First-principles data

crystal & space group & case & theory & remark & electron band mass [m₀] & experiment \\
\hline
InGa4As5 & I-4m2 & -2% biaxial strain in the (110) plane & DFT (PBEsol) & doubtful: the gap is so narrow that the bands may be inverted & 0.02 & - \\
Ga$_{2}$AlN$_{3}$ & Immm, #71 & +1% uniaxial strain along [001] & DFT (PBEsol) & doubtful & 0.28 & - \\
HfSnO$_{4}$ & P2$_{1}$/m, #11 & +0.5% biaxial strain in the (010) plane & DFT (PBEsol) & - & 0.41 & - \\
B2 RbCl & - & - & GLLB-SC & - & 0.41 & RbCl (Fm-3m): electron mass 1.03 m_e (polaron mass, cyclotron resonance) \\
AlB$_{7}$N$_{8}$ & Imm2, #44 & - & GFN1-xTB (tight binding) & doubtful: it relaxed to a cell whose proportions differ from the given one's by over 8% & 1.27 & - \\
YSc$_{6}$InN$_{8}$ & C2/m, #12 & -1.5% biaxial strain in the (001) plane & DFT (PBEsol) & doubtful: the gap is so narrow that the bands may be inverted & 0.24 & - \\
HfZrGe$_{2}$O$_{8}$ & P2, #3 & - & DFT (r2SCAN) & - & 0.50 & - \\
CsBiF$_{6}$ & R$\bar{3}$, #148 & +5.4% shear strain between [1-100] and [0001] & DFT (PBE) & doubtful: the differences between the cells may be largely numerical noise or rounding & 1.32 & - \\
Mo$_{4}$SSe$_{4}$Te$_{3}$ & Pm, #6 & - & DFT (LDA) & - & 0.68 & - \\
Ga$_{2}$B$_{3}$P$_{5}$ & Imm2, #44 & +1.2% uniaxial strain along [001] & DFT (PBEsol) & doubtful: the gap is so narrow that the bands may be inverted & 0.33 & - \\
Sc2Cd3SnO8 & Cm & +3% uniaxial strain along [001], other dimensions held & DFT (PBEsol) & - & 0.29 & - \\
In3Ga2P5 & R3m & -4.5% biaxial strain in the (0001) plane & r2SCAN+D3(BJ) & - & 0.11 & - \\